DFT results

- Na2AuCoO4 in Amm2: DFT-PBEsol (remark: not the ground state) computed energy separation between the highest filled and lowest empty states 0.119 eV
- ordered In0.5Ga0.5P0.5Sb0.5 in Cm, monoclinic, aluminum-for-indium substitution (next to 1 P and 3 Sb), 1/9 substitution: DFT-r2SCAN cell length a 14.01 angstrom, b-axis length 4.236 angstrom, length of lattice vector c 12.02 angstrom, average bond length at the dopant site (4 nearest neighbors) 2.568 angstrom, ΔV/V (per-atom volumes) -1.106 %
- wurtzite-stannite Ag2ZnSiS4, (010) surface, 13.8 Å thick film: DFT-PBEsol valence band maximum below the vacuum level 5.29 eV
- Sn2Ge9Si in P3m1, trigonal, aluminum-for-tin substitution (site 1 of 2), 1/8 substitution: DFT-r2SCAN cell length a 4.087 angstrom, length of lattice vector c 20.12 angstrom, average bond length at the dopant site (4 nearest neighbors) 2.457 angstrom, ΔV/V (per-atom volumes) -1.364 %
- Co2Pd2Ni in R3m, rhombohedral, (11-20) surface, 6.5 Å thick film: DFT-HSE06 (remark: doubtful: the run may have ended in a false, metastable or unconverged electronic or spin state) E_vac − EF 4.34 eV
- Cr2Ru4BeSn in P4/mmm, tetragonal: DFT-r2SCAN density of states within about 0.4 eV of the Fermi energy 0.671 states/eV per atom, DOS spin polarization near EF 51.86 %, max. atomic spin moment ms 2.634 μB, orbital moment of the most magnetic element -0.008 μB, excess enthalpy over a mechanical mixture of Fm-3m CrRu2Sn and Fm-3m CrRu2Be 74.86 meV atom⁻¹
- SrSiO3 in Pna21, orthorhombic, germanium-for-silicon substitution, 1/8 substitution: DFT (LDA) (remark: doubtful: it includes the strain energy of another functional's geometry) energy of substitution 3.97 eV
- Ni8AgCu3Sn4 in P4/mmm, tetragonal, gallium-for-tin substitution (next to 4 Ag, 2 Cu and 8 Ni), 1/8 substitution: DFT-HSE06 density of states within about 0.4 eV of the Fermi energy 0.379 states/eV per atom
- LaPd2Al2 in P4/nmm, tetragonal, zinc-for-palladium substitution (4-fold site), 1/16 substitution: DFT-r2SCAN (remark: doubtful) energy of substitution 1.01 eV
- Hf4ZrSe8Te2, neutral Se vacancy (site 8 of 8) in a sheet, 30-atom cell, from the pure elements: DFT-PBEsol defect formation energy 3.17 eV
- RbAg3CdC6N6 in P312, trigonal: DFT (LDA) computed widest band gap in the vicinity of the Fermi level 2.570 eV, computed energy separation between the highest filled and lowest empty states 2.570 eV
- Hf2RhNiCu2Al2 in P-4m2, neutral Ni vacancy, 32-atom cell, from the pure elements: DFT-HSE06 (remark: doubtful: it includes the strain energy of another functional's geometry) defect formation energy 1.85 eV
- ErCu2Si2 in I4/mmm, (100) surface, 3.9 Å film: DFT-PBEsol magnetic moment per atom 0.52 Bohr magnetons per atom
- FePd2Cu, film, in (100) orientation,, t_film ≈ 8 Å, surface ∥ parent {110}_tet, Ag replacing the outermost Cu: DFT-PBEsol magnetic moment per atom 0.96 Bohr magnetons per atom
- Hf2Si in I4/mcm, tetragonal, indium-for-silicon substitution, 1/8 substitution: r²SCAN+SOC (remark: doubtful: it includes the strain energy of another functional's geometry) energy of substitution 2.39 eV
- Y4C5 in Pbam, orthorhombic, phosphorus-for-carbon substitution (site 1 of 3), 1/20 substitution: DFT-PBEsol energy of substitution -1.90 eV
- Ir2Si in Pnma, orthorhombic, (100) surface, 5.3 Å thick film: DFT-PBEsol computed energy band gap 0.00 eV
- BaZn in Pm-3m: PET-OMat-S (machine-learned potential) ΔHf -0.18 eV/atom
- Y2VO5 in C2/c: DFT-HSE06 (remark: doubtful) computed widest band gap in the vicinity of the Fermi level 2.777 eV
- TiCo in Pnma, orthorhombic, neutral titanium vacancy, 32-atom cell, Co-rich growth conditions: DFT-HSE06 (remark: doubtful: it includes the strain energy of another functional's geometry) defect formation energy 3.46 eV
- Hf2VS4Se2 in C2/m, monoclinic, nanosheet, 1-layer slab: HSE06+D3(BJ) max. atomic spin moment ms 1.126 μB
- La2RuCo3 in P63/mmc, (10-10) surface, 13.3 Å film: DFT-HSE06 (remark: doubtful: it includes the strain energy of another functional's geometry) surface formation energy -1.71 J/m²
- Ru2CoNi in Pmmm, orthorhombic: PET-OMat-S (machine-learned potential) cell volume per atom 12.3 Å³ per atom
- Cr3N in P6322, hexagonal, (11-20) surface, 6.9 Å thick film: DFT-PBEsol surface formation energy 3.26 J/m²